Simulation summary

Formula, Symmetry, System, Functional, Remark, Result
intact H2 molecule in the interstitial space of amorphous In–Ga–Zn oxide (In/Ga/Zn = 1/1/2), -, mean over sites next to voids, HSE06 (relaxed in HSE06) + transition-state theory with r2SCAN prefactors, a learned potential made the glass; not checked against measurements, "log10 of the lowest-barrier hop rate per second for H2 migration, charge 0, at 100 °C -0.1"
"(Ge,Ce)-codoped Hf0.5Zr0.5O2 in the non-polar Pbcn phase, with Ge on 3.12% and Ce on 3.12% of cation sites", -, "no applied stress, one SQS realization with cell contents Hf15Zr15GeCeO64", r2SCAN+rVV10, -, cell volume divided by the number of cation sites 36.44 Å3
hydroxylated α-cristobalite SiO2(101) with 4.9 single silanols per nm², -, "reaction O-Ti(C5Me5)(OMe)2* + O3 → O-Ti(OMe)2(C5Me5O3)* (oxidant's insertion; following O-H* + Ti(C5Me5)(OMe)3 → O-Ti(C5Me5)(OMe)2* + MeOH; the grafted Ti is bonded to one O of the surface), periodic surface cell, 1.63 nm²", r2SCAN+rVV10, not checked against measurements, "adsorption energy before reaction (negative if bound) -0.44 eV; overall reaction energy, from the separated reactants to the product -0.97 eV"
"near-interface Ge dangling bond (Ge_3 back-bonds) with added F, nitrided GeO2 on Ge(001)", -, distance from interface 2 into the Ge: 0.9 Å, r²SCAN, "one site in one model; the site was built around H, so may be tight; a lower structure may be missing; not checked against measurements", "passivation reaction energy referenced to molecular F2 (EF at Ge mid-gap, negative = exothermic) -3.38 eV; E(products) − E(reactants) for passivation by HF yielding 1/2 H2, with εF at germanium midgap -0.56 eV"
ordered Hf0.5Zr0.5O2, "Pc, No. 7", "complex of substitutional N on the O site and substitutional Y on the Zr site, +2 charge state, polar o-phase, Hf and Zr ordered on alternate (001) planes, O site with O–Hf = 2.04–2.13 Å (×2) and O–Zr = 2.17 Å (×1)", r²SCAN, such values missed their lab check, "O 1s BE(defective) − BE(pristine), initial state only, single atom, higher-valued of 2 kinds of site at 3.8 Å from the defect centre 0.54 eV; ΔEB(O 1s) w.r.t. perfect bulk (initial-state approx., 1 atom, 4.0 Å from defect center) 0.17 eV; ΔEB(O 1s) w.r.t. perfect bulk (initial-state approx., 1 atom, 4.4 Å from defect center) 0.49 eV; ΔEB(O 1s) w.r.t. perfect bulk (initial-state approx., 1 atom, 4.6 Å from defect center) 0.51 eV"
gaseous AsMe2(NEtMe), -, name: (ethylmethylamino)dimethylarsine, B2GP-PLYP-D3(BJ)//ωB97X-D3(BJ), not checked against measurements, IE_v 7.89 eV; AIE 7.19 eV
the reaction Rh(CH2CHCH2)(CO)2* + O* → Rh(CH2CHCH2)(CO)* + CO2* on Rh(111) precovered with 7.9 O per nm², -, 1.01 nm² cell, rev-vdW-DF2, "the layer rearranges into a higher form than its reference, and a lower one may exist; the search may have missed a lower arrangement of the layer", breaking Rh-C bond distance at the TS 2.09 Å; C-O bond length in the transition state (forming bond) 1.84 Å; magnitude of the TS imaginary frequency with the slab atoms held fixed 365 1/cm; net Bader charge of the adsorbate at the transition state -0.43 e; zero-point energy correction to the forward activation energy -0.03 eV
gas-phase dissociative ionization e⁻ + AlMe2(OPh) → AlMe(OPh)⁺ (rearranged) + CH3 + 2 e⁻, -, -, CCSD(T)//ωB97X-D3(BJ), not checked against measurements, 0 K thermochemical limit for the reaction 9.94 eV
Co(CO)(NO) adsorbed on Al/Co-terminated CoAl(110) precovered with 11.0 O per nm², -, 0.91 nm² cell, RPBE//rev-vdW-DF2, the same calculation in rev-vdW-DF2 missed its lab check on clean surfaces; the surface itself rearranges; a ligand is bound by another atom than usual, change in adsorption energy relative to the clean surface (positive = weaker binding) 0.97 eV
the gas-phase abstraction ScCl3 + GeH3 → ScCl2 + GeH3Cl, -, -, transition-state theory with Eckart tunneling on ωB97M-V//ωB97X-D3(BJ), "not checked against measurements; in ωB97M-V at 300 °C it's limited by the products' separation, so only an upper bound; overstated, as the saddle lies below the reactants", "log10 P_rxn (per collision, T = 100 °C, high-pressure limit) -11.4; log10 P_rxn (per collision, T = 200 °C, high-pressure limit) -9.1; log10 P_rxn (per collision, T = 300 °C, high-pressure limit) -7.6; log10 P_rxn (per collision, T = 400 °C, high-pressure limit) -6.6"
trigonal ditantalum nitride, "P-31m, No. 162", "C bound to the N vacancy, energetically most favorable N site", PBEsol on rescaled r2SCAN geometries, "not checked against measurements; the lowest interstitial has a host atom off its site, which may take a high barrier to reach; in the undisturbed crystal it would dissolve less, bind to vacancies more strongly and perhaps move faster", common logarithm of the vacancy content per matrix atom that puts half of the C in C–vacancy complexes at 100 °C -28.7; common logarithm of the vacancy content per matrix atom that puts half of the C in C–vacancy complexes at 400 °C -15.8; common logarithm of the vacancy content per matrix atom that puts half of the C in C–vacancy complexes at 800 °C -9.8
HCHO(ads) → HCO(ads) + H(ads) on Mo(110) at an I precoverage of 6.2 nm⁻², -, cell cross-section 1.12 nm^2, rev-vdW-DF2, this method missed its lab check on clean surfaces' barriers, "barrier height from the adsorbed reactant to the transition state 0.37 eV; reverse barrier height, Eb,rev, from products at infinite separation on the surface 0.95 eV; transition-state destabilisation relative to the clean surface, both energies referenced to the gas (positive = less stable) 0.93 eV"
Ru(0001) with 1 ML of H in fcc sites, -, "surface Ru atom (bonded to 4 H and 9 Ru; 0.1 Å above the adsorbate-free surface's top heavy atom) beside intact adsorbed CF, surface coverage 0.99 nm⁻²", PBEsol ΔSCF on r2SCAN+rVV10 geometries, "its lab check passed, but had no case like this; at best metastable, as a reacted form is lower; a bond of the surface opens", "Ru 3d5/2 BE (vs. EF, one-point calibration to experiment) 279.87 eV; Ru 3d5/2 core-level shift with respect to the substrate line -0.12 eV"
bixbyite indium oxide, -, "complex of substitutional Ga on the In site and substitutional N on the O site, charge 0, spin 1/2, on the In site with 6 O at a mean 2.19 Å, about C1 symmetry, nucleus: N with 1 Ga at 2.00 Å and 3 In at 2.18 to 2.49 Å, part of the defect and with the most spin", HSE, -, smallest-magnitude principal value of the ¹⁴N hyperfine tensor -12.0 MHz; nitrogen-14 hyperfine interaction tensor eigenvalue with the middle absolute value -12.4 MHz; largest-magnitude principal value of the ¹⁴N hyperfine tensor 98.9 MHz; core-polarization contribution to the ¹⁴N isotropic hyperfine coupling constant -38.6 MHz
bcc Mo(110) / ThSi2-type LaSi2(100) junction, -, "from bottom to top, interface supercell of 26:3 surface cells, strain no more than 1.4%, close-packed rows 7° off those of the crystal before", r²SCAN, an idealized interface; a layer is distorted or partly rebuilt; a lower structure may exist, lower molybdenum net Bader charge per unit area 0.5 e/nm²; areal net Bader charge of the upper LaSi2 -0.5 e/nm²
dissociation of adsorbed cyclo[CH(SiCl3)CHCHCHCH] into cyclo[CH(SiCl2)CHCHCHCH]* and Cl* on Si/Ti-terminated Ti5Si3(0001), -, -, harmonic transition-state theory on optB88-vdW//rev-vdW-DF2, the same calculation in rev-vdW-DF2 missed its lab check on barriers; the program warned about an electronic state, "log10 of the forward rate constant in s⁻¹ at 200 °C 8.7; log10 of the forward rate constant in s⁻¹ at 300 °C 9.4; log10 of the forward rate constant in s⁻¹ at 400 °C 10.0; log10 of the site-normalized backward rate constant in s⁻¹ at unit coverages, 300 °C -14.0; reactive sticking coefficient at 300 °C (log10) 0.0"
an O vacancy with added 2 F near the interface of orthorhombic Hf0.5Zr0.5O2(100) on amorphous Al2O3, -, 0.0 Å into the amorphous Al2O3 from interface 1, TASK, one site in one model; a metastable level in HSE06; the same calculation in HSE06 missed its lab check, "Fermi energy, from the orthorhombic Hf0.5Zr0.5O2 VBM, at which charge states 0 and -1 are equally stable 4.98 eV; Fermi energy, from the orthorhombic Hf0.5Zr0.5O2 VBM, at which charge states -1 and -2 are equally stable 4.99 eV"
Al(C2H5)2(EtCp) adsorbed on Al/Ru-terminated RuAl(110), -, -, rev-vdW-DF2, "this method missed its lab check on binding energies; an adsorbate's ring lies on the surface, and has nearly left its metal", "harmonic-oscillator adsorption free energy at 10 Pa, 200 °C -1.69 eV; harmonic-oscillator adsorption free energy at 10 Pa, 300 °C -1.33 eV; harmonic-oscillator adsorption free energy at 10 Pa, 400 °C -0.97 eV"
extra Ag atom in ordinary-density amorphous SiO2 built by bond switching, -, "in charge state +1, mean value across supercells", HSE06 on r2SCAN geometries, not checked against measurements; the glass is a bond-switching model, diffusion barrier for 10 Å of travel starting at the global-minimum site 0.44 eV
reaction MoBr4(g) + NH3(g) → MoN(s) + 2 Br2(g) + 3/2 H2(g), -, -, r2SCAN+rVV10//rev-vdW-DF2, "this method missed its lab check, putting depositions too far uphill", electronic reaction energy ΔEr 3.14 eV; ΔG at 200 °C with each gas at 1 bar 2.24 eV; ΔG at 300 °C with each gas at 1 bar 2.12 eV; ΔG at 400 °C with each gas at 1 bar 2.00 eV
CuAl2, I4/mcm, "randomly placed Co atoms on Cu sites, 2.9 per 100 lattice sites, or 9% of the Cu sites, atoms at rest, averaged over directions", PBEsol + Kubo-Greenwood, -, residual resistivity ρ0 7.7 uOhm cm; residual resistivity per unit defect concentration 2.7 μΩ cm per % of sites
bare Cu(100), -, "C atom (in CO; bonded to O, and to 4 Cu of the surface) of reacted Mo(CO)6 (split into C5MoO5 (on Cu) and CO (on Cu)), coverage 0.99 per nm²", r2SCAN+rVV10, other products may be lower, d_C-O 1.19 Å; adsorbate–substrate bond distance d(C–Cu) 2.10 Å; height z (z = 0 at the top heavy atom of the adsorbate-free surface) 1.2 Å
Si3H8* dissociation to SiH3SiH2SiH2* + H* on the (111) face of Si-terminated CoSi2 carrying 1.3 ⁱPr-amd per nm², -, "1.49 nm² cell, iPr-amd: N,N'-diisopropylacetamidinate", rev-vdW-DF2, this method missed its lab check on clean surfaces' barriers; the clean surface's cell may differ in width; the clean surface's value is doubtful, "transition-state destabilisation relative to the clean surface, both energies referenced to the gas (positive = less stable) 0.37 eV"
β-gallium oxide, -, "complex of substitutional Hf on the Ga site and the O self-interstitial, charge 0, spin 1/2, on the Ga site with 6 O at a mean 2.00 Å, about C1 symmetry, nucleus: Hf with 7 O at 2.04 to 2.22 Å, part of the defect, 2.08 Å from the atom with the most spin", r2SCAN on HSE06 geometries, this charge is never the stable one; the isotropic part lacks core polarization, ¹⁷⁷Hf Fermi contact hyperfine interaction -26.4 MHz; ¹⁷⁷Hf anisotropic hyperfine parameter b (A∥ = a + 2b) -0.71 MHz